When the (010) surface of In2GaAlN4 in Cm (5.0 Å film) is calculated with DFT-PBE, the IP is 5.25 eV.